Simulation summary

## Ta(110) + 4.9 Cl nm⁻² (terrace), etch step *TaCl3 + *Cl → TaCl4(g) (the Ta is an adatom, and takes Cl from the terrace), simulation cell with a 1.23 nm² cross-section parallel to the surface
r2SCAN+rVV10 results
zero-point correction to the activation barrier: -0.01 eV